LAK on r2SCAN geometries gives an O atom (bonded to 1 In, 1 Ga and 1 Zn; 3.90 Å from the defect) at an O vacancy holding one H (charge +1; as H on metal; the missing O was bonded to 1 In and 2 Ga; nearest metals In at 2.0 Å, Ga at 2.7 Å, Ga at 2.9 Å, Zn at 3.2 Å and Zn at 3.3 Å) in amorphous InGaZnO4 of low density (4.75 g/cm³) (remark: such values missed their lab check; a learned potential made the glass; includes a lasting rearrangement of the glass) a quadrupole coupling C_Q of ¹⁷O of 4.23 MHz.